Compound, Symmetry, Case, experiment, Theory, Remark, Result
Sr2VPtO6, Fm-3m, -, -, PBEsol, -, reflectivity at 589 nm 38.17 %; refractive index at 589 nm 1.881; extinction coefficient at 589 nm 1.967; refractive index at 193 nm 1.746; extinction coefficient at 193 nm 1.037
tetragonal LaSF, P4/nmm, -, "refractive index 2.06 (at 589 nm, middle principal value)", G0W0+BSE, -, reflectivity at 589 nm 16.21 %; refractive index at 589 nm 2.348
tetragonal ruthenium palladium silicide (RuPdSi), P4/nmm, -, -, r2SCAN, -, reflectivity at 589 nm 43.28 %; refractive index at 589 nm 3.045; extinction coefficient at 589 nm 2.261; refractive index at 193 nm 1.463; extinction coefficient at 193 nm 1.893
triclinic CdSnGe₂P₃As, P1, -, -, PBEsol, -, reflectivity at 589 nm 47.99 %; refractive index at 589 nm 3.999; extinction coefficient at 589 nm 2.401; refractive index at 193 nm 0.985; extinction coefficient at 193 nm 2.465
trigonal scandium tin nitride (Sc₂Sn₃N₄), P3̄m1, -, -, rSCAN, -, reflectivity at 589 nm 23.88 %; refractive index at 589 nm 2.422; extinction coefficient at 589 nm 1.008; refractive index at 193 nm 1.734; extinction coefficient at 193 nm 2.080
Sr2Mg2SiGe, Pmc21, on the lattice of Ba2Mg2SiGe, -, PBEsol, -, reflectivity at 589 nm 60.13 %; refractive index at 589 nm 4.066; extinction coefficient at 589 nm 3.889; refractive index at 193 nm 0.624; extinction coefficient at 193 nm 1.637
Fe4AlSi3, P4/mmm, -, -, WC, -, reflectivity at 589 nm 52.91 %; refractive index at 589 nm 3.186; extinction coefficient at 589 nm 3.088; refractive index at 193 nm 3.211; extinction coefficient at 193 nm 1.933
tetragonal Nb-Mo-Ru compound Nb₃MoRu₂, P4/mmm, -0.75% uniaxial strain along [001], -, WC, -, reflectivity at 589 nm 65.77 %; refractive index at 589 nm 4.132; extinction coefficient at 589 nm 4.684; refractive index at 193 nm 0.860; extinction coefficient at 193 nm 3.012
monoclinic silver gold chloride (AgAuCl₄), C2/m, on the lattice of AgAuBr4, -, r2SCAN+D3(BJ), -, reflectivity at 589 nm 13.19 %; refractive index at 589 nm 2.139; extinction coefficient at 589 nm 0.044; refractive index at 193 nm 2.043; extinction coefficient at 193 nm 0.457
monoclinic HfTa₄C₃N, Cm, +1% uniaxial strain along [100], -, PBEsol, -, reflectivity at 589 nm 58.71 %; refractive index at 589 nm 3.255; refractive index at 193 nm 2.219
CrB-type NbB, -, -, -, OFR2, -, reflectivity at 589 nm 52.83 %; refractive index at 589 nm 3.206; extinction coefficient at 589 nm 3.082; refractive index at 193 nm 2.035; extinction coefficient at 193 nm 2.427
orthorhombic strontium titanium oxide (SrTiO₃), Imma, -, -, r2SCAN, doubtful: two programs disagree under PBEsol, reflectivity at 589 nm 19.02 %; extinction coefficient at 193 nm 0.795
cubic zirconium ruthenium carbide (Zr₂Ru₆C), Fm3̄m, -, -, r2SCAN, -, reflectivity at 589 nm 49.64 %; refractive index at 193 nm 1.439; extinction coefficient at 193 nm 2.781
akimotoite (MgSiO₃), R3̄, -, "MgSiO3 (clinoenstatite, P21/c): refractive index 1.654 (at 589 nm)", HSE06+BSE, -, reflectivity at 589 nm 8.019 %; refractive index at 589 nm 1.790; refractive index at 193 nm 2.055; extinction coefficient at 193 nm 0.000
beta-AgGaO₂, -, +0.5% biaxial strain in the (100) plane, -, PBEsol, -, reflectivity at 589 nm 15.78 %; refractive index at 589 nm 2.236; extinction coefficient at 589 nm 0.385; refractive index at 193 nm 1.900; extinction coefficient at 193 nm 0.746
orthorhombic V-Ir compound V₅Ir, Cmmm, -, -, r2SCAN, -, reflectivity at 589 nm 61.92 %; refractive index at 589 nm 3.433; refractive index at 193 nm 1.021
tetragonal magnesium silver fluoride (MgAg₂F₈), I422, -, -, HSE06, doubtful: two programs disagree under PBEsol, reflectivity at 589 nm 7.543 %; extinction coefficient at 589 nm 0.000
K2PdO2, Cmc21, -, -, HSE06, doubtful, reflectivity at 589 nm 11.06 %; extinction coefficient at 589 nm 0.000
monoclinic Ir-Pt-Al compound Ir₃PtAl₄, P2/m, -, -, r2SCAN, -, reflectivity at 589 nm 51.12 %; refractive index at 589 nm 2.906; extinction coefficient at 589 nm 2.920; refractive index at 193 nm 2.206; extinction coefficient at 193 nm 1.834
trigonal Hg₆STe₅, P3m1, -, -, r2SCAN, -, reflectivity at 589 nm 33.36 %; refractive index at 589 nm 3.486; extinction coefficient at 589 nm 0.894; refractive index at 193 nm 1.516; extinction coefficient at 193 nm 1.958
tetragonal Al₂Zr₂TeSe, P4mm, +2% biaxial strain in the (110) plane, -, PBEsol, -, reflectivity at 589 nm 58.34 %; extinction coefficient at 589 nm 3.516; refractive index at 193 nm 1.083; extinction coefficient at 193 nm 2.476
Cr, Im-3m, -, refractive index 3.19 (at 633 nm), r2SCAN, -, reflectivity at 589 nm 62.19 %; refractive index at 589 nm 5.026; refractive index at 193 nm 0.515
tetragonal Ta-Fe-Ga compound TaFeGa₅, P4/mmm, -, -, PBEsol, -, reflectivity at 589 nm 52.99 %; refractive index at 589 nm 3.292; extinction coefficient at 589 nm 3.097; refractive index at 193 nm 1.267; extinction coefficient at 193 nm 3.105
rhombohedral Ba₂SrIn₃Sn₃H₃, R3, -, -, HSE12, -, reflectivity at 589 nm 42.27 %; refractive index at 589 nm 4.539; extinction coefficient at 589 nm 0.878; refractive index at 193 nm 0.816; extinction coefficient at 193 nm 1.931